| Crystal | System | Method | Remark | Result |
|---|---|---|---|---|
| wurtzite Al0.67Sc0.33N alloyed with B at 8.33% of the cation sites | film orientation (0001), +3% biaxial strain, Al28Sc16B4N48 simulation cell, one quasi-random structure | DFT (r2SCAN) | not checked against measurements | v_L along c at constant D 7.98 km/s |
| SiHMe3 adsorbed on bare Cu(111) | molecularly adsorbed at 1.14 per nm² | r²SCAN+rVV10 | this method missed its lab check | E_slab+ads − E_slab − E_ads,free -0.68 eV |